Simulation summary

compound, symmetry, case, method, remark, result, experiment
ZnTe, P42/mnm, "(100) surface, 18.5 Å thick layer", PET-MAD-S 1.6 (machine-learned potential), -, surface energy 0.21 J/m2, "ZnTe (F-43m): surface energy 0.56 J/m² ((110) face, fracture energy, fracture experiments)"
Y2PdAg, P4/mmm, "neutral C at an interstitial site, 32-atom simulation cell", r2SCAN, -, max. displacement of host atoms 0.347 Å, -
NiAg7Al8, Pm-3m, -, HSE06, -, volume per atom 16.0 Å³/atom, -
LaY5Sb6, C2/m, -, LDA, -, electronic density of states near the Fermi level (within about 0.4 eV) 0.169 states/eV per atom, -
V2CdCl6, C2/m, "Ti substitutional on vanadium, substituted fraction x = 1/6", r2SCAN+rVV10, not the ground state, substitution energy -0.22 eV, -
Pt3AgGa2, P4/mmm, -, PET-MAD-S 1.6 (machine-learned potential), -, incompressibility 155 GPa, -
ordered ZrSe0.5Te1.5, -, 2D sheet, HSE06, -, electron affinity χ 4.92 eV, -
Ti2MnF9, P-3m1, -, PET-OMat-S (machine-learned potential), -, elastic modulus C44 58.88 GPa; polycrystalline Poisson's ratio ν (Hill average) 0.315, -
CoIr3Sb4P4, P1, -, PET-OMat-S+D3(BJ) (machine-learned potential), -, incompressibility 156 GPa, -
TiIrZnGa, F-43m, -, r2SCAN+SOC, -, effective mass of electrons 1.78 m₀, -
Y5Ir2O12, C2/m, -, HSE06, doubtful: the cell isn't fully relaxed, heat of formation -2.74 eV/atom, -
La8SnSb3Te4, R-3m, "neutral La vacancy (next to 3 Sb and 3 Te), 32-atom supercell, referenced to the pure elements", r2SCAN, -, energy of formation 3.11 eV, -